Compound; Symmetry; Case; Theory; Remark; Highest optical phonon frequency at Γ [1/cm]
As4Te3; R-3m; at a pressure of 1.5 GPa; rVV10; without LO-TO splitting; 216
ZrWFe2; P4/mmm; -; PET-OMat-S (machine-learned potential); without LO-TO splitting; 200
CdZnO2; P63/mmc; -; PBEsol+U; without LO-TO splitting; 807
YSc2Pd3; P4/mmm; -; PBEsol; without LO-TO splitting; 257
CsCuSe; Cmcm; -; MACE-MPA-0+D3(BJ) (machine-learned potential); without LO-TO splitting; 324
RbNaPtF6; P312; -; PBEsol; without LO-TO splitting; 578
SrPtCuZn; R3m; +0.8% uniaxial deformation along [1-100]; PET-OMat-S (machine-learned potential); without LO-TO splitting; 211
Ti2NbAl5; Pmm2; -; HSE06; without LO-TO splitting; 363
Ti3Co2Ni3; P-62m; -; PET-OMat-S (machine-learned potential); without LO-TO splitting; 266
WRu2VC4; Pmm2; -; PBEsol; without LO-TO splitting; 770
CoNiCd2; P4/mmm; -; PBEsol; without LO-TO splitting; 233
BNbO4; F-43m; -1% biaxial strain in the (001) plane; r2SCAN+D3(BJ); without LO-TO splitting; 1149
SiGe4C; I-4m2; at 3 GPa; HSE06; without LO-TO splitting; 580
YNiSb; P63/mmc; keeping the YNiAs lattice; r2SCAN; without LO-TO splitting; 348
YAgSeS; P3m1; -0.5% biaxial strain in the (0001) plane; PBEsol; without LO-TO splitting; 327
SnGe; P3m1; -; PBEsol; without LO-TO splitting; 232
Hf2RhCu3; P4mm; -; PBEsol; without LO-TO splitting; 206
BaMgBiF; P4/nmm; -; PBEsol; without LO-TO splitting; 268
VMo3N4; P-3m1; -; MACE-MPA-0 (machine-learned potential); without LO-TO splitting; 601
La3Zn2Ga; P4/mmm; ε_biax = +0.75% in the (100) plane; HSE06; without LO-TO splitting; 118
Rb2SrMgBi2; P-4m2; on the lattice of Cs2SrMgBi2; LDA; without LO-TO splitting; 179
FeGa2Se4; P-42m; -; PBEsol; "not the ground state; without LO-TO splitting"; 261
NaSrP; F-43m; -; PET-OMAD-S (machine-learned potential); without LO-TO splitting; 198
HfNb2Ru3N6; P312; -; MACE-MPA-0 (machine-learned potential); without LO-TO splitting; 444